Calculated properties

compound; case; theory; remark; energy of the final state relative to the neutral site alone and HF in the gas [eV]
a regular Ge-Ge bond near the interface of GeO2 on Ge(001) (model 2); 0.0 Å into the Ge from interface 1, total charge 0, reaction: Ge-Ge + HF → Ge-F + H-Ge; HISS; "one path at one site in one model; may include a change elsewhere in the stack; the products have a lower arrangement; not checked against measurements"; 0.64